compound	system	theory	remark	result
reaction of the F⁻ anion with Si(OH)2F–OSiH3 (model compound for SiO2) that cleaves the Si–O linkage in water	4 additional explicit H₂O, etchant at 1 mol L⁻¹, associative reaction path	ωB97M-V/C-PCM//B3LYP-D4	this method missed its lab check	ΔG‡ at 25 °C (maximum rise in G from the reactants or any prior minimum) 58.2 kJ/mol; log10 k (Eyring, per bond, k in s⁻¹, 25 °C, 1 M etchant) 2.6
aqueous-phase hydrolysis of the In-As linkage by water in the In(OH)2(H2O)-AsH2 cluster representing InAs	hydrolysis, 1 extra explicit water, pure water	r2SCAN-D4/SMD//B3LYP-D4	this method missed its lab check; the metal has fewer neighbors than in many solids, so may react far more easily than its film; the metal may hold too few waters; ωB97M-V's barriers on metals are below measured ones	ΔG‡ at 25 °C (maximum rise in G from the reactants or any prior minimum) 93.9 kJ/mol; per-bond log10 TST rate (rate in s⁻¹) in water alone at T = 25 °C -3.7
the aqueous cleavage of the Si-Ge bond of SiH2(GeH3)-GeH3 (a cluster model of SiGe) by water	2 further explicit waters, in pure water, direct path with no adduct	r2SCAN-D4/SMD//B3LYP-D4	this method missed its lab check; rough, as its top isn't a saddle; ωB97M-V's barriers for Ge and SiGe are far above those from measured etch rates	ΔG‡ at 25 °C (maximum rise in G from the reactants or any prior minimum) 125.9 kJ/mol; per-bond log10 TST rate (rate in s⁻¹) in water alone at T = 25 °C -9.3
Si–Ge bond cleavage in Si(GeH3)(OH)2-GeH3 (a cluster model of SiGe) by HF in aqueous solution	no extra explicit H2O, [etchant] = 1 M, direct route, no adduct	ωB97M-V/SMD//B3LYP-D4	this method missed its lab check; ωB97M-V's barriers for Ge and SiGe are far above those from measured etch rates	ΔG‡ at 25 °C (maximum rise in G from the reactants or any prior minimum) 156.5 kJ/mol; log10 k (Eyring, per bond, k in s⁻¹, 25 °C, 1 M etchant) -14.6; log k2 (Eyring, per bond, k2 in M⁻¹ s⁻¹, 25 °C, infinite dilution) -14.6
HF2⁻-induced Si–Si cleavage of SiH(SiH3)2-SiH3 in water (cluster model for Si)	4 additional explicit H₂O, etchant at 1 mol L⁻¹, associative reaction path	ωB97M-V/SMD//B3LYP-D4	this method missed its lab check	ΔG‡ at 25 °C (maximum rise in G from the reactants or any prior minimum) 120.5 kJ/mol; log10 k (Eyring, per bond, k in s⁻¹, 25 °C, 1 M etchant) -8.3; log k2 (Eyring, per bond, k2 in M⁻¹ s⁻¹, 25 °C, infinite dilution) -8.3
the aqueous cleavage of the Si-N bond of SiF3-N(CH3)SiH3 (a cluster model of SiCN) by HF	3 further explicit waters, etchant at 1 mol/L, associative path	r2SCAN-D4/SMD//B3LYP-D4	this method missed its lab check; ωB97M-V's Si-N barriers are far below those from measured etch rates	ΔG‡ at 25 °C (maximum rise in G from the reactants or any prior minimum) 42.9 kJ/mol; log10 k (Eyring, per bond, k in s⁻¹, 25 °C, 1 M etchant) 5.3
the aqueous cleavage of the Si-O bond of Si(OSiH3)(OH)2-OSiH3 (a cluster model of SiO2) by F⁻	4 further explicit waters, etchant at 1 mol/L, associative path	LC-ωPBE-D3(BJ)/SMD//B3LYP-D4	this method missed its lab check	ΔG‡ at 25 °C (maximum rise in G from the reactants or any prior minimum) 69.7 kJ/mol; log10 k (Eyring, per bond, k in s⁻¹, 25 °C, 1 M etchant) 0.6
aqueous Nb-O scission with the HF/H3O⁺ pair as the etchant (NbO(OH)2-ONbO(OH)2 cluster for Nb2O5)	extra explicit H2O: 3, etchant: 1 M and pre-associated, path: alternative to the lowest found, first step: metal binds the incoming group	ωB97M-V/C-PCM//B3LYP-D4	this method missed its lab check; rough, as a constrained structure stands in for a saddle; a structure keeps a stray imaginary mode; the metal has fewer neighbors than in many solids, so may react far more easily than its film; the metal may hold too few waters; ωB97M-V's barriers on metals are below measured ones; forms with a further bridge, which can be much lower, were left out	ΔG‡ at 25 °C (maximum rise in G from the reactants or any prior minimum) 55.0 kJ/mol